Simulation summary

Formula & Space group & Theory & Result \\
\hline
tetragonal Pt$_{2}$RhCu$_{3}$ & P4/mmm & DFT-HSE06 & DOS within ~0.2 eV of E$_{F}$ 0.429 states/eV per atom; spin polarisation near the Fermi level -34.80 %; max. atomic spin moment m$_{s}$ 1.347 Bohr magnetons \\
gamma''-NbNi3 & I4/mmm & DFT (LDA) & DOS within ~0.2 eV of E$_{F}$ 0.407 states/eV per atom; average band velocity magnitude at E$_{F}$ 4.140 10⁵ m/s \\